First-principles data

formula	space group	case	method	remark	ionization energy [eV]
FrLuSe2	R-3m	(11-20) surface, 10.3 Å film	mBEEF	-	4.2
GaAgOS	P2$_1$/c, No. 14	(110) face, d$_{slab}$ = 9.2 Å	DFT-LDA	-	6.0
LaPdAs (lanthanum palladium arsenide)	P6$_3$/mmc, No. 194	(11$\bar{2}$0) face, d$_{slab}$ = 6.5 Å	HSE	doubtful: this k-mesh is coarse for a metal	3.8
KIBr$_2$	R$\bar{3}$m, No. 166	(11$\bar{2}$0) face, d$_{slab}$ = 7.9 Å	vdW-DF-cx	-	5.7
PtSnMoS$_6$ (platinum tin molybdenum sulfide)	P312, No. 149	two-dimensional crystal, 1 ML	rVV10	doubtful: the cells may differ in a second way, such as a distortion that only some of them made, so their differences needn't come from the stated change	6.1
AsP	P2$_1$/m, No. 11	two-dimensional crystal, 1 ML	MS1	-	5.8
Ba2InO3F	P4/nmm	(100) surface, 6.2 Å film	optPBE-vdW	-	4.3
Pt$_3$PdS$_8$ (platinum palladium sulfide)	R$\bar{3}$m, No. 166	two-dimensional crystal, 2 ML	r2SCAN+D3(BJ)	-	6.2
Al4NP3	R3m	(11-20) surface, 7.4 Å film	GGA-PBEsol	-	5.7
Ge$_3$S$_2$I$_2$	C2/m, No. 12	two-dimensional crystal, 2 ML	DFT-LDA	-	5.3
InBiO$_4$ (indium bismuth oxide)	Cmmm, No. 65	(010) face, d$_{slab}$ = 10.6 Å	DFT-LDA	-	7.5
dittmarite-type KH$_2$MnPO$_5$	-	(100) face, d$_{slab}$ = 8.5 Å	GGA-PBEsol	not the ground state	4.3
NiS2	-	Pt substituting for Ni in a sheet, 1 in 8	r²SCAN	-	5.5
ordered In$_{0.5}$Ga$_{0.5}$Sb	Pmn2$_1$, No. 31	(010) face, d$_{slab}$ = 18.0 Å	r²SCAN	-	4.6
ordered Hf$_{0.8}$Ti$_{0.2}$S$_{0.2}$Se$_{1.8}$	Cm, No. 8	two-dimensional crystal, 2 ML	DFT-LDA	-	5.7
CoVO$_4$ (cobalt vanadium oxide)	C2/m, No. 12	(001) face, d$_{slab}$ = 11.8 Å	r2SCAN+rVV10	-	6.2